- N in an interstitial site of the Σ3 (112)[1-10] symmetrical tilt boundary in CsCl-structured RhAl, one solute atom per 0.87 nm²: PBEsol (remark: not checked against measurements) segregation energy for the energetically preferred site, interstitial solute in bulk RhAl as reference (negative = stable segregation) -1.99 eV
- HfO2 (space group Pca21), F on O's site next to a vacancy of Hf, in its lowest form at each charge: HSE06 (remark: not checked against measurements) minimum principal component of the elastic dipole tensor, charge state -3, Fermi level at the valence band maximum (positive for expansion) 4.3 eV, intermediate principal double-force moment of the defect (elastic dipole, positive = expansive), charge -3, Fermi level at the top of the valence band 13.6 eV, elastic dipole tensor, max. principal value (q = -3, E_F at VBM, > 0 for expansion) 15.3 eV
- the reaction CH3CH(CH3)N* → CH3C(CH3)N* + H* on Al-terminated θ-CuAl2(001): optB88-vdW//rev-vdW-DF2 (remark: the same calculation in rev-vdW-DF2 missed its lab check) activation energy from the adsorbed reactant 1.02 eV
- model native oxide of Mo: a-MoO3, 4.1 OH nm⁻², RuO4 adsorbed, 1.46 nm² cell: optB88-vdW//r2SCAN+rVV10 (remark: not checked against measurements; one patch of a glass that a learned potential made) non-dissociative adsorption energy (negative if bound) -0.54 eV